DFT results

bare monoclinic HfO2(-111), band of the Hf-F stretch of F bonded to Hf and Mo (mixed with the symmetric Mo-F stretch of F bonded to Hf and Mo; the highest in wavenumber of 3 such; one mode per cell) at the reacting site after the step MoF6 → MoF5* + F*, 1.3 nm² cell by rev-vdW-DF2 (remark: not checked against measurements; other bonds also changed, which the equation doesn't show; the product may have lower forms) → infrared intensity (per cell, field normal to the surface) 130 km/mol